Crystal & Symmetry & Case & experimental value & Theory & Remark & Result \\
\hline
La3OZn & No. 74 & neutral La on the Zn site, calculated in a cell of 30 atoms & - & r2SCAN+SOC & - & average DOS within approximately ±0.4 eV of the Fermi level 0.726 states/eV per atom \\
Ni3Ru7 & No. 187 & Pt-for-Ru substitution (site 4 of 4), 14.3% Pt doping & - & DFT-PBEsol & - & average DOS within approximately ±0.4 eV of the Fermi level 1.142 states/eV per atom; spin polarisation in the vicinity of the Fermi level -19.53 %; total spin magnetic moment of the cell 1.269 μ_B; maximum atom-resolved spin moment 0.599 μ_B \\
Pd7Pt5 & No. 8 & neutral Pt-site vacancy (site 2 of 5), 36-atom supercell, Pd-rich conditions & - & DFT-PBEsol & - & formation energy 1.25 eV \\
Cr4FeNb5 & No. 123 & - & - & PBEsol+DMFT & - & calculated E_g 0.00 eV \\
CaGa3Ir(100) slab & No. 107 & 8.4-Å-thick slab & - & DFT-r2SCAN & - & calculated E_g 0.00 eV \\
NiPtScSn & No. 216 & Zr-for-Sc substitution, 1-in-8 replacement & - & DFT-PBEsol & - & substitution energy 0.39 eV \\
Br3InSn(10-10) slab & No. 148 & 4.5-Å-thick slab & - & DFT-HSE06 & - & electron affinity χ 2.60 eV \\
Hf2N3Sc2(110) slab & No. 12 & 9.1-Å-thick slab & - & DFT-HSE06 & - & average DOS within approximately ±0.2 eV of the Fermi level 0.427 states/eV per atom \\
Fe2Hf3In & No. 123 & - & - & PET-OMat-S (machine-learned potential) & - & modulus of rigidity (Hill average) 50.98 GPa; Hill-averaged Young's modulus 133.4 GPa; elastic stiffness constant C11 241.6 GPa; elastic stiffness constant C12 55.55 GPa; elastic stiffness constant C13 75.83 GPa; elastic stiffness constant C33 160.9 GPa \\
SrHOBr & P63mc & - & - & WC & - & bulk modulus K 37 GPa \\
Ca2PdNi3As4 & P-4m2 & neutral Pd-on-Ca antisite, 30-atom cell, from the pure elements & - & BEEF-vdW & doubtful: it includes the strain energy of another functional's geometry & formation energy 3.08 eV \\
zinc-blende CdS & F-43m & - & CdS (P63mc): size of the birefringence = 0.014 (single crystal, at 550 nm) & DFT (LDA) & - & optical anisotropy Δn (n_e − n_o) 0.000 \\
HfTaW2Si2 & Fmm2 & (110) surface, 8.7 Å film & - & PET-OMAD-S (machine-learned potential) & - & surface energy γ 2.57 J/m^2 \\
RhTa2V & No. 131 & Sc-for-Ta substitution, 1-in-16 replacement & - & DFT-r2SCAN & - & average DOS within approximately ±0.4 eV of the Fermi level 0.756 states/eV per atom \\
AgNa3Ra2S8Si2 & No. 3 & - & - & DFT-r2SCAN & - & average volume per atom 24.8 Å³/atom \\
BiFr3 & - & (110)-oriented slab, about 10 Å thick, with cesium in place of the outermost francium & - & DFT-r2SCAN & - & work function Φ 2.21 eV \\
PSe3Sn & No. 14 & Si-for-Sn substitution, 1-in-8 replacement & undoped PSe3Sn (P21/c): band gap = 1.73 eV (single crystal) & r2SCAN+rVV10 & - & calculated largest energy gap near the Fermi level 1.630 eV; calculated HOMO-LUMO energy gap ΔE_HL 1.630 eV \\
Hg2Zn3Se5 & Imm2 & (100) surface, 4.1 Å film & - & DFT (LDA) & doubtful: it includes the strain energy of another functional's geometry & surface energy γ 0.34 J/m^2 \\
Cd4SeTe4Zn & No. 8 & - & - & PET-MAD-S 1.6 (machine-learned potential) & - & modulus of rigidity (Hill average) 15.12 GPa; Hill-averaged Young's modulus 40.39 GPa; Hill-averaged Poisson ratio 0.336; polycrystalline longitudinal sound velocity 3.285 km s⁻¹; v_t (polycrystal) 1.635 km s⁻¹; θ_D from the mean sound velocity 171.3 K \\
Ag3Au2Mg4 & No. 164 & - & - & r2SCAN+D3(BJ)-ATM+SOC & - & average DOS within approximately ±0.4 eV of the Fermi level 0.262 states/eV per atom \\
AgLaSb & No. 194 & Si-for-Sb substitution, 1-in-12 replacement & - & DFT-r2SCAN & - & lattice parameter along the a axis 4.691 Å; c 17.04 Å; mean dopant-site bond length (CN = 3) 2.603 Å; ΔV_atom/V_atom -1.111 % \\
Bi2S3Sb2Se3 & No. 26 & two-dimensional structure, 2-layer slab & - & r2SCAN+D3(BJ)+SOC & - & cleaving energy 0.51 J/m^2 \\
Cd3Se2Te & P31m & Al substituting for Cd (next to 4 Se), 1 in 18 & - & DFT-r2SCAN & doubtful & substitution energy 0.61 eV \\
KMgRbSnTe4 & No. 23 & - & - & SCAN & - & electron band mass 0.42 m₀ \\
vanadium (V) & No. 223 & - & - & DFT-HSE06 & - & average DOS within approximately ±0.4 eV of the Fermi level 0.793 states/eV per atom \\
MnNi3Se4 & No. 215 & - & - & DFT-PBEsol & - & E_f -0.37 eV/atom \\
TiSi3C4 & Cm & - & - & DFT-r2SCAN & - & calculated E_g 2.01 eV \\
Pt4Rh(10-11) slab & No. 166 & 7.1-Å-thick slab & - & SOGGA & - & work function Φ 5.57 eV \\
YCd7Se8 & P4/mmm & far pair & - & HSE12s & doubtful: it includes the strain energy of another functional's geometry & defect–defect interaction energy (negative if attractive) 0.812 eV \\
Au2Pd5V(100) slab & No. 139 & 3.9-Å-thick slab & - & DFT-r2SCAN & - & calculated E_g 0.00 eV \\
I6Na2SbTl & No. 146 & Ag-for-Na substitution (site 1 of 2), 1-in-8 replacement & - & r2SCAN+rVV10 & doubtful: it includes the strain energy of another functional's geometry & substitution energy 2.47 eV \\
HfN2Ti(010) slab & No. 59 & 6.6-Å-thick slab & - & DFT-r2SCAN & - & work function Φ 2.28 eV \\